Computed values

| Compound | Symmetry | System | Functional | Result | experiment |
|---|---|---|---|---|---|
| Pd2Sb | Cmc21 | (130) surface | DFT-r2SCAN | γ_surf 0.93 J m-2 | - |
| Li2Cd2O3 | R-3m | (01-15) surface | DFT-r2SCAN | γ_surf 0.71 J m-2 | - |
| Y4TiSi2O9F6 | Cmcm | (100)-oriented surface | r²SCAN+rVV10 | χ (semilocal DFT) 4.14 eV; ionization potential (semilocal DFT) 7.44 eV | - |
| arsenopyrite-type RuSbS | - | - | an optimally tuned hybrid (PBE-based, with a spin-orbit correction) | calculated Eg^dir − Eg (optimally tuned hybrid) 0.02 eV | - |
| spinel magnesium gallate | - | ion: O, by: vacancy, directions: 1 | a learned potential (on structures that it relaxed and DFT didn't) | ML-potential V_O hopping barrier E_mig for the easiest percolating pathway 0.91 eV | - |
| MnFeP2 | Pmc2_1 | - | DFT-r2SCAN | net spin moment 0.00 μB per atom | - |
| DyGa3 | R-3m | (20-25)-oriented surface | DFT-r2SCAN | workfunction 4.04 eV | - |
| chrysoberyl (beryllium aluminum oxide) | - | (100)-oriented surface | DFT-r2SCAN | γ_surf 2.20 J m-2 | - |
| HfTiN2 | R-3m | - | DFT-PBEsol | calculated density 10.15 g/cm3; energy relative to competing phases 37 meV atom⁻¹; N(EF) 0.39 per eV per atom | - |
| Zr3SnO7 | P2_1 | - | DFT-r2SCAN | bulk modulus 132 GPa | - |
| low-temperature tetragonal La2NiO4 | - | - | DFT-HSE06 | calculated minimum direct band gap 4.00 eV; calculated density 6.99 g/cm3; energy relative to competing phases 26 meV atom⁻¹ | La2NiO4 (Fmmm): density 7.02 g/cm³ (powder, 298 K, from literature cell parameters, X-ray density) |
| Sc5S7 | C2/m | - | DFT-PBEsol | Wulff-averaged surface energy 0.65 J m-2; surface area fraction of the dominant form on the equilibrium crystal shape 46 %; flatness of the Wulff construction 1.14; elongation of the Wulff polyhedron 1.04; particle sphericity from the Wulff construction 0.88; formation energy of a 5 nm nanoparticle -1.873 eV per atom | - |
| CeRu2Si2 | I4/mmm | - | DFT-r2SCAN | calculated density 7.72 g/cm3; energy relative to competing phases -158 meV atom⁻¹; atomisation energy per atom 6.12 eV per atom; N(EF) 0.64 per eV per atom | - |
| Zn2GaO2N | Cmc21 | - | HSE06+D3 | formation energy from the elements -1.23 eV per atom | - |
| α-SnS | Pnma | - | rev-vdW-DF2 | formation energy from the elements -0.54 eV per atom | formation enthalpy -100 kJ/mol (298 K) |
| In2Ti5N3 | R-3m | (01-15) surface | DFT-r2SCAN | workfunction 3.81 eV | - |